Calculated properties

Calculations on Hf3MoAl2N2 [P3m1, #156] with PBEsol yield a formation enthalpy of -0.94 eV atom⁻¹.
With PBEsol, we obtain for Sn2ZnO3 [P-3m1, #164] a formation enthalpy of -0.98 eV atom⁻¹.
Calculations on HfZr3C4 [Pm-3m] with r²SCAN (remark: doubtful: it includes the strain energy of another functional's geometry) yield a formation enthalpy of -1.08 eV atom⁻¹.
With PBEsol, we obtain for WRuN [P4/nmm, #129] a formation enthalpy of -0.15 eV atom⁻¹.
With LDA, we obtain for TiCu2Al [Fm-3m, #225] a formation enthalpy of -0.34 eV atom⁻¹.
Calculations on In2GaN3 [P-3m1, #164] with PBE yield a formation enthalpy of 0.26 eV atom⁻¹.
With r2SCAN+SOC, we obtain for AuAg2Sn [P-6m2, #187] (remark: doubtful: it includes the strain energy of another functional's geometry) a formation enthalpy of 0.11 eV atom⁻¹.
With PET-OMAD-S (machine-learned potential), we obtain for Cs3KH4 [Pm-3m, #221] a formation enthalpy of -0.18 eV atom⁻¹.
Calculations on defect chalcopyrite HgGa2S4 [I-4, #82] with PET-OMAD-S (machine-learned potential) yield a formation enthalpy of -0.58 eV atom⁻¹.
With MACE-MPA-0 (machine-learned potential), we obtain for RhNiAl2 [P4/mmm] a formation enthalpy of -0.87 eV atom⁻¹.
Calculations on LaNbS4 [C2/c, #15] with vdW-DF (remark: doubtful: it includes the strain energy of another functional's geometry) yield a formation enthalpy of -1.62 eV atom⁻¹.
Calculations on AlGaN2 [P-4m2] with PBEsol yield a formation enthalpy of -1.04 eV atom⁻¹.